Simulation summary

## rock salt AlN with Be on 25% of the cation sites and Zr on 25% of the cation sites, stress-free, one quasi-random Al24Be12Zr12N48 cell
r2SCAN+rVV10 results
remark: the same calculation in HSE06 missed its lab check
calculated band gap (counting any defect levels): 2.08 eV

## Li-doped m-HfO2 (P21/c), 6.25 cat% Li, with 4.69% compensating O vacancies, fully relaxed Hf30Li2O61 supercell, one special quasi-random structure
HSE06 hybrid DFT results
remark: not checked against measurements
calculated band gap (counting any defect levels): 5.34 eV

## Eu-substituted Pbca HfO2 (antipolar orthorhombic), Eu/(all cations) = 12.5%, compensating O vacancy site fraction = 3.12%, fully relaxed Hf28Eu4O62 supercell, one special quasi-random structure
DFT-LDA results
remark: not checked against measurements; 4f levels left out
calculated band gap (counting any defect levels): 3.78 eV

## zinc-blende-type ZnO alloyed with Ti, with cation-site fractions of 4.17% Ti and 4.17% compensating vacancies, fully relaxed Zn44Ti2O48 supercell, one special quasi-random structure
HSE06 on r2SCAN+rVV10 geometries results
remark: this method missed its lab check
calculated band gap (counting any defect levels): 2.32 eV

## sphalerite-type ZnO with Na and Sc occupying 25% and 25% of the cation sublattice, respectively, fully relaxed Zn24Na12Sc12O48 supercell, one special quasi-random structure
GGA-PBEsol results
remark: the same calculation in HSE06 missed its lab check
calculated band gap (counting any defect levels): 0.99 eV

## La/V co-doped tetragonal HfO2 (P42/nmc) with 9.38% La and 9.38% V on the cation sites, fully relaxed Hf26La3V3O64 supercell, one special quasi-random structure
r2SCAN+rVV10 results
remark: not checked against measurements; the tetragonal cell is distorted, and is tetragonal only on average
calculated band gap (counting any defect levels): 2.48 eV

## wurtzite AlN with 16.7% Mg and 16.7% Si on the cation sublattice, (0001) film, +3% epitaxial strain, one Al32Mg8Si8N48 SQS supercell
r2SCAN+rVV10 results
remark: the same calculation in HSE06 missed its lab check
calculated band gap (counting any defect levels): 3.27 eV

## a bilayer of GaSe-type GaInS2 (S-In-Ga-S from the bottom) on HfSe2 in AbC AccA stacking, sites lettered from the bottom, anions in capitals, strained to a common lattice
rev-vdW-DF2 with spin-orbit coupling results
remark: not checked against measurements
calculated band gap: 0.30 eV

## polar orthorhombic (Pca21) HfO2 with Y on 3.12% of the cation sites and P on 3.12% of the cation sites, σ = 0, Hf30YPO64 SQS (one configuration), homogeneous P reversal through Pbcm, O anions traversing the metal planes
HSE06 on r2SCAN+rVV10 geometries results
calculated band gap (at the transition state): 5.47 eV

## Hf0.5Zr0.5O2 in the tetragonal P42/nmc structure with Eu replacing 12.5% of the cations, charge-balanced by vacancies on 3.12% of the O sites, fully relaxed Hf14Zr14Eu4O62 supercell, one special quasi-random structure
HSE06 on r2SCAN+rVV10 geometries results
remark: not checked against measurements; the tetragonal cell is distorted, and is tetragonal only on average; nearer to cubic than to tetragonal; 4f levels left out
calculated band gap (counting any defect levels): 5.59 eV

## stack of 6 MoS2 monolayers in AbA/BcB/AbA/BcB/CaC/BcB order from the bottom, site order: bottom to top, uppercase = anion
DFT-LDA results
remark: not checked against measurements
calculated band gap: 0.76 eV

## CdI2-type ZnI2 bilayer with antiparallel AbC AcB stacking, site order: bottom to top, uppercase = anion
HSE06 on r2SCAN+rVV10 geometries results
remark: not checked against measurements
calculated band gap: 2.87 eV

## polar Pca2₁ phase of HfO2 with 6.25 cat.% Ca and compensating vacancies on 3.12% of O sites, lattice-matched to the polar phase's (001) plane under +2% biaxial strain, own minimum-energy orientation, cation disorder from a single Hf30Ca2O62 SQS
r2SCAN meta-GGA results
remark: not checked against measurements
calculated band gap (counting any defect levels): 4.11 eV

## antipolar orthorhombic (Pbca) HfO2 with Sr on 3.12% of the cation sites and Ta on 6.25% of the cation sites, stress-free, one quasi-random Hf29Ta2SrO64 cell
r2SCAN+rVV10 results
remark: not checked against measurements
calculated band gap (counting any defect levels): 4.10 eV

## polar orthorhombic (Pca21) Hf0.5Zr0.5O2 with Sc on 12.5% of the cation sites and W on 6.25% of the cation sites, stress-free, one quasi-random Hf13Zr13Sc4W2O64 cell, uniform polarization reversal through the tetragonal structure
HSE06 on r2SCAN+rVV10 geometries results
remark: the tetragonal structure is distorted
calculated band gap (at the transition state): 4.03 eV

## bilayer of GaSe-type GaInTe2 (Te-Ga-In-Te from the bottom) on GaSe-type GaInTe2 (Te-In-Ga-Te from the bottom) in AbbA CbbC stacking, site order: bottom to top, uppercase = anion
r2SCAN+rVV10 results
remark: not checked against measurements
calculated band gap: 1.11 eV

## TiO2 in the rutile structure with 4 V in place of Ti and 1 vacant Ti site for every 16 formula units, lowest-energy configuration found, zero stress, space group C2
DD-PBE0 on r2SCAN+rVV10 geometries results
remark: not checked against measurements
calculated band gap: 2.51 eV

## polar orthorhombic (Pca21) Hf0.5Zr0.5O2 with N on 3.12% of the anion sites and compensating vacancies on 1.56% of the O sites, (111) film at 0% biaxial strain, one quasi-random Hf16Zr16O61N2 cell
r2SCAN+rVV10 results
remark: not checked against measurements
calculated band gap (counting any defect levels): 3.67 eV

## polar orthorhombic HfO2 whose cation sites are 3.12% Al and 3.12% Y, with 1.56% of the O sites vacant to compensate, unstressed, one Hf30AlYO63 SQS, +P to −P along the lowest unconstrained path located, 32 f.u. switched
HSE06 on r2SCAN+rVV10 geometries results
calculated band gap (at the transition state): 5.86 eV

## perovskite modification of KNbO3, epitaxial (111) film at 0% misfit strain, monoclinic Cm
GGA-PBEsol results
remark: not checked against measurements; functionals give different space groups
calculated band gap: 2.12 eV

## polar Pca2₁ phase of HfO2 with 6.25 cat.% Gd and compensating vacancies on 1.56% of O sites, Hf30Gd2O63 SQS (one configuration), (001) film strained biaxially by +1%, collective polarization reversal, anions crossing the cation planes, Pbcm-mediated
HSE06 on r2SCAN+rVV10 geometries results
remark: 4f levels left out
calculated band gap (at the transition state): 4.83 eV

## Ce-doped polar orthorhombic Hf0.5Zr0.5O2 (Pca2₁) with Ce on 12.5% of cation sites, Hf14Zr14Ce4O64 SQS (one configuration), (001) film strained biaxially by 0%, collective polarization reversal, o-t-o path
HSE06 on r2SCAN+rVV10 geometries results
calculated band gap (at the transition state): 4.02 eV

## anatase TiO2 with 1 Nd for Ti and 1 Ta for Ti in 16 formula units, lowest arrangement found, stress-free, space group P1
HSE06 on r2SCAN+rVV10 geometries results
remark: not checked against measurements; 4f levels left out
calculated band gap: 3.65 eV

## wurtzite ZnO with 8.33% Na and 8.33% Sc on the cation sublattice, fully relaxed Zn40Na4Sc4O48 supercell, one special quasi-random structure
r2SCAN meta-GGA results
remark: the same calculation in HSE06 missed its lab check
calculated band gap (counting any defect levels): 1.41 eV

## antipolar orthorhombic ZrO2 (space group 61, Pbca) with Al occupying 6.25% of cation sites and compensating vacancies on 1.56% of O sites, dopant layers filling adjacent cation planes in turn along the polar phase's c axis, fully relaxed Zr30Al2O63 supercell
HSE06 on r2SCAN+rVV10 geometries results
remark: not checked against measurements
calculated band gap (counting any defect levels): 5.37 eV

## Ruddlesden-Popper Sr4Ti3O10 with 2 Ca for Sr in 2 formula units, lowest arrangement found, stress-free, space group Pc
DD-PBE0 on r2SCAN+rVV10 geometries results
remark: not checked against measurements; the Ruddlesden-Popper cell can't hold tilts that may lower it
calculated band gap: 3.51 eV

## wurtzite AlN with 8.33% Zn and 8.33% Ti on the cation sublattice, (0001) layer, +1% biaxial strain, one quasi-random Al40Zn4Ti4N48 structure, lowest polarization-inversion path found with no constraint on the path, 48 formula units
HSE06 on r2SCAN+rVV10 geometries results
calculated band gap (at the transition state): 2.93 eV

## wurtzite Al0.67Sc0.33N with Mg on 2.08% of the cation sites and Si on 2.08% of the cation sites, stress-free, one quasi-random Al30Sc16SiMgN48 cell
HSE06 hybrid DFT results
remark: this method missed its lab check
calculated band gap (counting any defect levels): 4.67 eV

## wurtzite AlN with 8.33% Li and 8.33% Ta on the cation sublattice, unstressed, one Al40Li4Ta4N48 SQS, +P to −P along the lowest unconstrained path located, 48 f.u. switched
HSE06 on r2SCAN+rVV10 geometries results
calculated band gap (at the transition state): 2.11 eV

## layered hexagonal (held flat) GaN with Mg on 8.33% of the cation sites and Si on 8.33% of the cation sites, clamped to the wurtzite phase's (0001) plane at 0% biaxial strain, one quasi-random Ga40Mg4Si4N48 cell
DFT-LDA results
remark: the same calculation in HSE06 missed its lab check
calculated band gap (counting any defect levels): 1.99 eV

## polar Pca2₁ phase of HfO2 with 6.25 cat.% Sc and compensating vacancies on 1.56% of O sites, biaxially strained (-3%) (111) film, single Hf30Sc2O63 SQS, coherent polarization reversal by exchange of the polar and nonpolar spacer layers
HSE06 on r2SCAN+rVV10 geometries results
calculated band gap (at the transition state): 5.38 eV

## AbC AbC stacking configuration of the parallel MgBr2-on-ZrSe2 bilayer, stacking sequence read from the bottom up, capital letters denote anions, lattice-matched by strain
HSE06 on r2SCAN+rVV10 geometries results
remark: not checked against measurements
calculated band gap: 1.24 eV